First-principles data

* MgCd4Te5 in No. 160, +0.75% uniaxial deformation along [1-100]: hybrid DFT (HSE06) lattice constant a 4.652 Å, lattice constant c 56.52 Å, density 5.258 g/cm³, mean distance to the nearest neighbour 2.830 Å, shortest distance from Te to its first shell of neighbours 2.801 Å, longest distance from Te to its first shell of neighbours 2.846 Å
* AgIn3 in No. 123: SG4 mean Fermi velocity 10.35 10⁵ m/s
* zinc-blende cadmium telluride in No. 216: PET-OMAD-S (machine-learned potential) bulk modulus 41 GPa; vs experiment: bulk modulus = 42.1 GPa
* Ru3HgSiGe in No. 139: DFT (PBEsol) density 11.87 g/cm³, mean distance to the nearest neighbour 2.555 Å, lattice constant a 4.187 Å, lattice constant c 19.30 Å, mean distance from the Hg site to its 14 nearest neighbours 2.966 Å
* Al3NPAs in No. 44, -0.5% uniaxial deformation along [010]: DFT (r2SCAN) (remark: without LO-TO splitting) highest zone-center phonon 537 cm⁻¹
* Ag2B in No. 225: DFT (r2SCAN) density of states within about 0.4 eV of the Fermi level 0.384 states/eV per atom
* Pt2Ge2TeS in P21, at 10 GPa: DFT (r2SCAN) lattice constant a 5.983 Å, lattice constant b 5.989 Å, lattice constant c 5.992 Å, density 10.76 g/cm³, mean distance to the nearest neighbour 2.422 Å, shortest distance from Te to its first shell of neighbours 2.544 Å
* Ni3NCl2I in No. 6: DFT (r2SCAN) (remark: doubtful) calculated band gap 0.3 eV
* Sc4Au6CuAg in No. 107: SevenNet-0 (machine-learned potential) (remark: without LO-TO splitting) highest zone-center phonon 198 cm⁻¹
* CaPdH6 in No. 166: DFT (r2SCAN) electron effective mass 0.36 electron masses
* aluminum phosphide in No. 136: DFT (PBEsol) (remark: without LO-TO splitting) highest zone-center phonon 460 cm⁻¹
* CuNb2Sb3 in No. 115: LAK density of states within about 0.2 eV of the Fermi level 0.562 states/eV per atom
* LiRuAs2O6 in No. 146: DFT (r2SCAN) (remark: not the ground state; doubtful) lowest optical phonon at the zone centre (negative if imaginary) 39.46 cm⁻¹
* InGdPtGe2 in I-4m2: SevenNet-l3i5 (machine-learned potential) elastic constant C44 4.83 GPa, Poisson's ratio (Hill average) 0.463, longitudinal speed of sound in a polycrystal 3.142 km/s, transverse speed of sound in a polycrystal 0.825 km/s, elastic Debye temperature 102.3 K
* Hg3Zn2S5 in No. 44: DFT (r2SCAN) formation energy -0.5 eV per atom
* AlGeO3 in No. 162, pressurized to 5 GPa: evGW0@PBEsol calculated smallest direct gap 6.653 eV
* ZrTaO4F in No. 17: DFT (PBEsol) (remark: doubtful: two programs disagree under PBEsol) hole mass (harmonic mean over directions) 2.246 m_e
* InAlS2 in No. 15, using the InAlSe2 cell parameters: HISS calculated band gap 1.5 eV
* ZrCuAg in No. 129: EAM (force field) (remark: without LO-TO splitting) highest zone-center phonon 216 cm⁻¹
* BaSrB2O5 in P1: DFT (PBEsol) elastic Debye temperature 341.2 K
* CoSnSb in No. 216: DFT (PBEsol) elastic constant C44 17.25 GPa, Poisson's ratio (Hill average) 0.379, longitudinal speed of sound in a polycrystal 4.133 km/s, transverse speed of sound in a polycrystal 1.824 km/s, elastic Debye temperature 227.9 K
* Sr2AsCl in No. 166, ε_biax = +1% in the (0001) plane: vdW-DF2 volume 33 Å³ per atom
* AuGa2AlAs4 in No. 121: hybrid DFT (HSE06) (remark: without LO-TO splitting) highest zone-center phonon 328 cm⁻¹
* Fr2Rb2CuAg3Te4 in No. 8: SCAN+rVV10 hole mass (harmonic mean over directions) 0.137 m_e
* Ba3SiSe3SO in No. 8: DFT (r2SCAN) (remark: doubtful) electron effective mass 0.80 electron masses
* Au6P3Te2Se in No. 8: DFT (r2SCAN) (remark: without LO-TO splitting) highest zone-center phonon 310 cm⁻¹
* Zr5Mo in C2/m, +1.2% biaxial strain in the (001) plane: r²SCAN+D3(BJ)-ATM volume 22 Å³ per atom
* ScNiAs in No. 216: hybrid DFT (HSE06) calculated band gap 0.7 eV
* Ga3BAs2Sb2 in No. 25: PET-OMAD-S (machine-learned potential) lowest optical phonon at the zone centre (negative if imaginary) 49.07 cm⁻¹
* Ca2STe in R-3m: hybrid DFT (HSE06) calculated smallest direct gap 3.148 eV
* antiperovskite Lu3AlC in No. 221: DFT (PBEsol) volume 21 Å³ per atom
* Ti3GaC in No. 63: hybrid DFT (HSE06) density of states within about 0.2 eV of the Fermi level 0.458 states/eV per atom, shear modulus (Hill average) 123.9 GPa, Young's modulus (Hill average) 296.8 GPa, Poisson's ratio (Hill average) 0.198, longitudinal speed of sound in a polycrystal 7.815 km/s, transverse speed of sound in a polycrystal 4.798 km/s